Calculated properties

r2SCAN+rVV10 predicts that a (100) slab of Ba-Bi compound Ba4Bi3 (I-43d, cubic) (terminated by a half-occupied layer of Bi over 2 Ba) has an out-of-plane displacement of outer bismuth atoms (positive away from the slab centre) of -1.48 angstrom.

r²SCAN predicts that a (010) slab of iridium sulfide Ir2S3 (Pbcn, orthorhombic) (terminated by S over 2 S) has an out-of-plane displacement of outer sulfur atoms (positive away from the slab centre) of -0.02 angstrom.

r²SCAN predicts that a (100) slab of cubic MgZrF6 (terminated by a half-occupied layer of F over MgZrF4) has an out-of-plane displacement of outer fluorine atoms (positive away from the slab centre) of 0.04 angstrom.

r²SCAN predicts that a (110) slab of calcium molybdenum oxide CaMoO4 (I41/amd, tetragonal) (terminated by 2 O over CaMo) has an out-of-plane displacement of outer oxygen atoms (positive away from the slab centre) of 0.03 angstrom.

r2SCAN+rVV10 gives a (101) slab of cesium tungsten sulfide Cs2WS4 (Pnma, orthorhombic) (terminated by 2 S over Cs) an out-of-plane displacement of outer sulfur atoms (positive away from the slab centre) of -0.06 angstrom.

r²SCAN predicts that a (110) slab of Co-V-Sn compound Co2VSn (Fm-3m, cubic) (terminated by Co2VSn over Co2VSn) has an out-of-plane displacement of outer cobalt atoms (positive away from the slab centre) of -0.14 angstrom, an out-of-plane displacement of outer vanadium atoms (positive away from the slab centre) of -0.16 angstrom and an out-of-plane displacement of outer tin atoms (positive away from the slab centre) of 0.32 angstrom.

r²SCAN predicts that a (100) slab of Na4P4O8N4H4·2H2O (C2/c, monoclinic) (terminated by a half-occupied layer of Na2H2 over O) has an out-of-plane displacement of outer sodium atoms (positive away from the slab centre) of -0.94 angstrom and an out-of-plane displacement of outer hydrogen atoms (positive away from the slab centre) of -0.12 angstrom.

r²SCAN predicts that a (001) slab of scandium telluride Sc2Te (Pnma, orthorhombic) (terminated by Te (out of ScTe) over Sc (out of ScTe), Sc, Sc, Sc, Te, Sc, Te, 2 Sc, Te, Sc, Te, Sc, Sc, Sc, ScTe, ScTe and Sc) has an out-of-plane displacement of outer tellurium atoms (positive away from the slab centre) of 0.06 angstrom.

r2SCAN+rVV10 predicts that a (10-10) slab of cinnabar-type HgTe (terminated by Te over Hg) has an out-of-plane displacement of outer tellurium atoms (positive away from the slab centre) of 0.09 angstrom.

r2SCAN+U gives a (001) slab of lithium cobalt fluoride LiCoF4 (P21/c, monoclinic) (terminated by F over F and LiCo) an out-of-plane displacement of outer fluorine atoms (positive away from the slab centre) of -0.04 angstrom.

r²SCAN predicts that the (101) surface of Ce2CrN3 (Immm) (ending in Ce over N) has an out-of-plane displacement of outer cerium atoms (positive away from the slab centre) of -0.14 angstrom.

r²SCAN gives a (01-12) slab of RbSbF6 (R-3, rhombohedral) (terminated by F over F) an out-of-plane displacement of outer fluorine atoms (positive away from the slab centre) of 0.00 angstrom.